Computed values

When the reaction O-[C8H11O2Si]* + HfCp(NMe2)3 → O-Hf(C5H5)(NMe2)2* + [C8H11O2Si]NMe2* (HfCp(NMe2)3 = (cyclopentadienyl)tris(dimethylamido)hafnium) at a full inhibitor layer of trimethoxy(phenyl)silane (bound by SiPh(OMe)3 + H* → SiC8H11O2* + CH4O; 2.5 per nm²), less one molecule per cell, on a-HfO2 (6.7 OH/nm²) (1.19 nm² supercell) is calculated with rev-vdW-DF2//r2SCAN+rVV10 (remark: not checked against measurements; an unconfirmed saddle; one patch of a glass that a learned potential made; other bonds change too; the reference layer relaxed to a lower form), the ΔE‡ relative to the separated reactants is 1.26 eV and the energy barrier with respect to the adsorbed state is 2.21 eV.

We ran rev-vdW-DF2//r2SCAN+rVV10 on the reaction RuCpEt(CO)2 → C9H9O2Ru* + H* (by C-H scission, with the H going to the surface's N; RuCpEt(CO)2 = dicarbonyl(cyclopentadienyl)(ethyl)ruthenium) on pristine (100) surface of TiN (1.16 nm² supercell) (remark: not checked against measurements) and found that its ΔE, separated reactants → adsorbed products is -0.16 eV.

When SiH3(NSi2H6) adsorbed on a full inhibitor layer of butanethiol (bound by BuSH → C4H9S* + ½ H2; 6.1 per nm²), less one molecule per cell, on bare Cu(111) (1.48 nm² cell) is calculated with rev-vdW-DF2//r2SCAN+rVV10 (remark: not checked against measurements), the adsorption energy for molecular (undissociated) adsorption, negative if favorable is -0.41 eV.

When the reaction Hf(NMe2)4 → Hf(NMe2)3* + NMe2* (Hf(NMe2)4 = tetrakis(dimethylamido)hafnium) at a full inhibitor layer of butyltrihydroxysilane (bound by Si(nBu)(OH)3 → SiC4H11O3* + ½ H2; 5.4 per nm²), less one molecule per cell, on clean W(110) surface (in-plane cell area 1.48 nm², pressure of the gas 10 Pa) is calculated with transition-state theory on optB88-vdW//r2SCAN+rVV10 (remark: not checked against measurements; from a constrained structure, not a true saddle; the final products' energy is unknown; the inhibitors move aside, over an unknown barrier; the reference layer relaxed to a lower form; with estimated vibrations), the log10 of the site-normalized net reaction rate in s⁻¹ at 150 °C, with competing channels neglected is -65.4, the log10 of the site-normalized net reaction rate in s⁻¹ at 250 °C, with competing channels neglected is -54.2 and the log10 of the site-normalized net reaction rate in s⁻¹ at 350 °C, with competing channels neglected is -46.6.

We ran r2SCAN+rVV10 on the reaction [C4H12NSi]* + RuCpEt(CO)2 → [C4H12NSi]Ru(C5H5)Et(CO)* + CO (RuCpEt(CO)2 = dicarbonyl(cyclopentadienyl)(ethyl)ruthenium) at a full inhibitor layer of bis(dimethylamino)dimethylsilane (bound by SiMe2(NMe2)2 + H* → SiC4H12N* + C2H7N; 2.1 per nm²) on a-SiO2 (4.1 OH/nm²) (1.45 nm² supercell) (remark: not checked against measurements; one patch of a glass that a learned potential made; the slab has a lower form) and found that its ΔE, separated reactants → adsorbed products is 0.96 eV and its ΔE_rxn (separated reactants → separated products) is 1.14 eV.

When the reaction HfCp(NMe2)3 → Hf(C5H5)(NMe2)2* + NMe2* (HfCp(NMe2)3 = (cyclopentadienyl)tris(dimethylamido)hafnium) at a full inhibitor layer of octylphosphonic acid (bound by OctPO3H2 → PC8H18O3* + ½ H2; 5.7 per nm²) on clean Ru(0001) surface (1.57 nm² supercell) is calculated with rev-vdW-DF2//r2SCAN+rVV10 (remark: not checked against measurements; a surface atom is drawn up, over an unknown barrier; from a constrained structure, not a true saddle), the ΔE‡ relative to the separated reactants is 10.02 eV, the energy barrier with respect to the adsorbed state is 10.46 eV and the transition-state destabilization by the inhibitor (positive if raised), inhibited minus uninhibited surface at their respective best sites is 11.80 eV.